Within ωB97M-V without VV10//ωB97X-D3(BJ), gaseous Ge(NCO)4 (name: tetrakis(isocyanato)germane) (remark: not checked against measurements) is found to have an average static electronic dipole polarizability of 16.0 Å3.
the reaction MoCp(CO)* → Mo(Cp)* + CO* on Mo(111) was studied in RPBE//rev-vdW-DF2 (remark: this method puts whole depositions too far uphill), where its ΔE of reaction with adsorbates at infinite separation equals -0.84 eV.
Within optB88-vdW//r2SCAN+rVV10, the reaction Mo(MeCp)(CO)2(NO) → Mo(MeCp)(CO)(NO)* + CO (Mo(MeCp)(CO)2(NO) = dicarbonyl(methylcyclopentadienyl)(nitrosyl)molybdenum) on Cu2O(100) with 5.6×10¹⁴ cm⁻² bridging OH (copper native oxide model) (1.43 nm² supercell) (remark: r2SCAN+rVV10 missed its lab check on barriers) is found to have a ΔE‡ (from the adsorbed state) of 1.51 eV and a transition-state energy relative to the separated reactants of 0.57 eV.
interstitial Sb in a-SiN:H with 20 at.% H (ε_F = E_g/2, referenced to the VBM) was studied in HSE06 on r2SCAN geometries (remark: not checked against measurements; the glass is a bond-switching model; no lower charge was tried), where its stable charge state q equals 0.00 e.
Within r2SCAN+rVV10, Pca2₁ HfO2 with an uncompensated oxygen-vacancy concentration of 1.56% of the O sublattice (monodomain (111) epilayer, biaxial strain ε_∥ = -2%, Hf32O63 cell, longest lattice axis as 1, direction of P from the fluorite parent as 3) (remark: not checked against measurements) is found to have an out-of-plane d33,f of a substrate-clamped film of -2.36 pm/V.
AlCl3(a) → AlCl2(a) + Cl(a) on the Al-terminated (001) face of θ-CuAl2 was studied in RPBE//rev-vdW-DF2, where its transition-state energy relative to the adsorbed reactant equals 0.26 eV and its apparent activation energy relative to the gas-phase reactant equals -0.87 eV.
Within ωB97M-V//r2SCAN+rVV10, the reaction O-H* + ZnEt2 → O-ZnEt* + C2H6 (ZnEt2 = diethylzinc) on amorphous Al2O3 with 7.2×10¹⁴ OH/cm² (1.11 nm² supercell) (remark: r2SCAN+rVV10 missed its lab check on barriers; one patch of a glass that a learned potential made; the slab has a lower form) is found to have a ΔE‡ (from the adsorbed state) of 0.59 eV and a transition-state energy relative to the separated reactants of -0.57 eV.
Within RPBE//rev-vdW-DF2, the dissociation of adsorbed CH3CH2CH2 into adsorbed CH3CHCH2 and H on Ni/Si-terminated NiSi(010) (b < a < c setting) (remark: not checked against measurements) is found to have a ΔE of reaction with adsorbates at infinite separation of -0.28 eV.
Within transition-state theory with Eckart tunneling on PW6B95-D3(BJ)//ωB97X-D3(BJ), the gas-phase silylation Si(CH3)3(N(CH3)2) + SiH4 → CH3Si(CH3)2SiH3 + HN(CH3)2 (remark: not checked against measurements) is found to have a base-10 logarithm of the limiting high-pressure rate constant k_∞ in cm³ molecule⁻¹ s⁻¹ at 100 °C of -39.8, a base-10 logarithm of the limiting high-pressure rate constant k_∞ in cm³ molecule⁻¹ s⁻¹ at 200 °C of -34.3, a base-10 logarithm of the limiting high-pressure rate constant k_∞ in cm³ molecule⁻¹ s⁻¹ at 300 °C of -30.6 and a base-10 logarithm of the limiting high-pressure rate constant k_∞ in cm³ molecule⁻¹ s⁻¹ at 400 °C of -28.0.
Within RPBE//rev-vdW-DF2, Al(CH3)2Cl on W(110) (remark: the same calculation in rev-vdW-DF2 missed its lab check; some starts fell apart, so it may be short-lived) is found to have an E_ad (negative = bound) of -0.99 eV and a formation energy taking Al(s), CH4(g), HCl(g) and H2(g) as the reference states of -0.74 eV.
Within r2SCAN meta-GGA, an In atom (bonded to 4 O and 1 H; to 5 O without the defect; 2.30 Å from the defect) at an O vacancy holding one H (charge +1; as H on metal; the missing O was bonded to 2 In and 2 Zn; nearest metals Zn at 1.8 Å, In at 2.1 Å, In at 2.3 Å, Zn at 2.5 Å and In at 3.1 Å) in amorphous In-Ga-Zn-O (In:Ga:Zn = 1:1:2) (remark: such values missed their lab check, which had only other elements; a learned potential made the glass) is found to have a ¹¹⁵In quadrupolar coupling constant C_Q of -278 MHz and a quadrupolar asymmetry parameter η_Q of 0.49.
Within DFT-LDA, Ca-doped wurtzite ZnO with Ca on 25% of cation sites ((0001) film, ε_xx = ε_yy = -1%, single SQS cell (Zn36Ca12O48)) (remark: not checked against measurements) is found to have an a of 3.291 Å and a c-axis lattice constant of 5.240 Å.
Within r2SCAN+rVV10, one Au atom adsorbed on a freestanding 1H-MoS2 monolayer bearing one upper-surface V_S, at 4% biaxial tension (remark: this method missed its lab check) is found to have an adsorption energy at the most stable site, relative to the isolated atom (positive = bound) of 3.84 eV, a transition-state energy relative to the isolated atom, for passage through the sheet of 0.35 eV, an energy at the most stable site relative to bulk Au of -0.02 eV, an E_f of the penetration transition state (μ_Au = bulk Au) of 4.16 eV, an energy of the lowest-energy site referenced to the adatom on the pristine sheet of -2.77 eV and an E_TS for penetration vs. adatom on the pristine sheet of 1.42 eV.
the gas-phase release of a singly charged chlorine cation from NbCl4(NCO)⁺ to form NbCl3(NCO) was studied in ωB97M-V//ωB97X-D3(BJ) (remark: not checked against measurements), where its fragmentation energy at 0 K equals 5.78 eV.
Within PBEsol on rescaled r2SCAN geometries, interstitial S in RuSi (Pm-3m) (under 1 bar each of H2S and H2, if no compound forms) (remark: not checked against measurements; the small cell strains the interstitial, raising its energy) is found to have a log₁₀ solubility of S (S/host atomic ratio) at 100 °C of -89.5, a log₁₀ solubility of S (S/host atomic ratio) at 400 °C of -50.5 and a log₁₀ solubility of S (S/host atomic ratio) at 800 °C of -32.4.
An O atom (in C2H6GaO; bonded to H and Ga, and to Ga of the surface) of the adsorbed product of the step O-GaEt2* + H2O → O-GaEt(OH)* + C2H6 (earlier: GaEt3 binds at O-H and loses Et as C2H6) on amorphous InGaZnO4 with 6.9 OH per nm² (coverage 0.86 per nm²) was studied in HSE06 ΔSCF on r2SCAN+rVV10 geometries (remark: not checked against measurements; one small patch, and a learned potential made the glass; the surface is metastable, as it has a lower form; the product may have lower forms), where its ΔBE(O 1s) vs. gas-phase H2O (reference O bonded to 2 H) equals -2.20 eV.
Within r2SCAN on r2SCAN+rVV10 geometries, reacted SiMe3(OH) (split into C3H9Si (on Si) and OH (on Si)) on clean Si(100)-p(2×2) with buckled dimers (adsorption density 0.85 nm⁻²) (remark: other products may be lower) is found to have a change in vacuum level on adsorption (after minus before) of -0.50 eV.
A Zn atom (bonded to 4 O; 3.67 Å from the defect) at interstitial H (charge -1; as H on metal; nearest metals In at 1.9 Å, In at 2.0 Å, In at 2.2 Å, Zn at 2.9 Å and In at 3.5 Å) in amorphous In-Ga-Zn oxide (In:Ga:Zn = 5:1:6) was studied in LAK on r2SCAN geometries (remark: such values missed their lab check; a learned potential made the glass; usually not the lowest form at this charge; includes a lasting rearrangement of the glass), where its nuclear quadrupole coupling constant C_Q of ⁶⁷Zn equals 15.1 MHz.
The reaction SiCl2(g) → SiCl2* (addition to dangling bonds; the Si atom bridges the two sites) at neighbouring atoms of two dimers in one row (bare Ge and bare Ge) on clean Si(001) 2×1 (2.36 nm² surface cell) was studied in HSE06-D3(BJ)//r2SCAN+rVV10 (remark: not checked against measurements; a state with two lone dangling bonds may have a lower, spin-polarized form), where its E(product) − E(separated reactants) equals -2.41 eV.
Within r2SCAN-D4/SMD//B3LYP-D4, water attack on cluster-modeled SiGeSn (SiF3-SnH3) with Si-Sn bond rupture in aqueous solution (associative route in pure H₂O, 3 explicit waters in addition to the reactants) (remark: this method missed its lab check) is found to have a ΔG_TS4 relative to the sum of the isolated reactants (H transfer, T = 25 °C) of 12.7 kJ mol⁻¹ and a ΔG of the product complex vs. separated reactants (25 °C) of -76.4 kJ mol⁻¹.
Within DD-r2SCAN, Be on C's site in 4H-SiC (P63mc) (on the quasi-cubic site of C, net spin 3 μB at charge +1 and 2 μB at charge 0) (remark: one charge is never the lowest (negative U); the same atoms are lower as another defect; the spin is unsure) is found to have a mass-weighted displacement ΔQ between charge states +1 and 0 of 1.17 amu^½ Å and a maximum atomic displacement between charge states +1 and 0 of 0.13 Å.
LuPdGa2 (Cmcm) (r2SCAN structure, axes a < c < b) was studied in r2SCAN + Boltzmann transport with a constant mean free path (remark: not checked against measurements), where its orbital contribution to the transverse MR ratio (3-axis avg., B·λ = 100 T·nm) equals 0.94 %, its orbital contribution to the transverse MR ratio (3-axis avg., B·λ = 1000 T·nm) equals 27 %, its longitudinal Lorentz-force magnetoresistance Δρ/ρ_0 (three-axis mean, B × mean free path = 100 T nm) equals 0.37 % and its longitudinal Lorentz-force magnetoresistance Δρ/ρ_0 (three-axis mean, B × mean free path = 1000 T nm) equals 11 %.
Within LAK on r2SCAN geometries, a Zn atom (bonded to 4 O; 3.77 Å from the defect) at interstitial H (charge +1; as a hydroxyl; nearest metals Zn at 2.5 Å, In at 2.5 Å, In at 2.7 Å, In at 2.7 Å and In at 2.8 Å) in amorphous In-Zn oxide (In:Zn = 1:2) (remark: such values missed their lab check; a learned potential made the glass) is found to have a nuclear quadrupole coupling constant C_Q of ⁶⁷Zn of -20.1 MHz.
Within dielectric-dependent r2SCAN hybrid on r2SCAN geometries, interstitial Co at the Lomer edge dislocation in Ge (Fd-3m) (Burgers vector 1/2⟨110⟩, line along ⟨110⟩, glide plane (001), core structure: 5/7 ring, one defect per 16.1 Å of line) (remark: the same calculation in r2SCAN missed its lab check in Si; an electronic state is unsure; the crystal between the cell's cores is strongly sheared) is found to have a defect–dislocation binding energy for q = +1, positive for attraction of 0.13 eV.